Calculated properties

Task: estimate the r²SCAN+rVV10 result for tricarbonyl(1,3-cyclohexadiene)ruthenium adsorbed on Ru(0001), with a full layer of H in fcc hollows (coverage 0.99 per nm², intact).
Answer: smallest interatomic distance between non-bonded adsorbate H and surface Ru atoms 3.01 angstrom